Simulation summary

Hf₈N₅ (P4̄m2), uniaxial strain ∥ [001]: +3.6%, transverse dimensions constant
functional: GGA-PBEsol
remark: doubtful
E_strained − E_unstrained: 18.57 meV/atom